- O$_{2}$ on the clean (110) surface of molybdenum: r²SCAN (VASP, free layers: 2, k points: 12, layers: 4) O$_{2}$ dissociation activation energy E$_{a}$ 0.00 eV, O$_{2}$ dissociative chemisorption energy -8.46 eV, work function Φ before O$_{2}$ reaches the surface 4.64 eV